RPA@r²SCAN predicts that AuPbBi in P3m1 has an enthalpy of formation of 0.03 eV per atom.
r2SCAN gives Rb2MnBr4 in I4/mmm (remark: not the ground state) an enthalpy of formation of -1.80 eV per atom.
MACE-MPA-0 (machine-learned potential) gives MnIn in P4/mmm an enthalpy of formation of 0.18 eV per atom.
BEEF-vdW gives Lu9Al3O2 in P-3m1 (remark: doubtful: it includes the strain energy of another functional's geometry) an enthalpy of formation of -0.93 eV per atom.
LDA predicts that RbAsI4O12 in C2 (remark: doubtful: it includes the strain energy of another functional's geometry) has an enthalpy of formation of -0.61 eV per atom.
r2SCAN predicts that Au3TeO3F3 in R3 has an enthalpy of formation of -0.64 eV per atom.
HSE06 predicts that Ti4MoGa in P4/mcc has an enthalpy of formation of -0.01 eV per atom.
MACE-MPA-0 (machine-learned potential) predicts that NaHgSe in C2/m (remark: doubtful: it relaxed to a cell whose proportions differ from the given one's by over 8%) has an enthalpy of formation of -0.60 eV per atom.